Simulation summary

Within PBEsol+SOC, Sn_Se (site 1 of 2) in epsilon-InSe (on 1 of 16 sublattice sites) (remark: doubtful: the moment doesn't fit the electron count, so bands are partly filled on this k-mesh) is found to have a total magnetization of the cell of 1.653 μ_B, a largest local spin magnetic moment μ_spin of 0.316 μ_B and a maximum absolute m_orb over all atomic sites of 0.007 μ_B.